formula, system, functional, remark, equilibrium charge state at E_F = E_VBM of monolayer MoS₂ [e], energetically most favourable defect charge with the Fermi level at the CB edge of a single MoS₂ layer [e]
O vacancy near the a-SiO₂/monolayer-MoS₂ interface, "1.8 Å deep in the a-SiO₂ layer measured from interface 1, bonded to 2 Si", r²SCAN+rVV10, one site in one model; shallow levels aren't counted; includes a wider rearrangement of the stack, 2, 0.00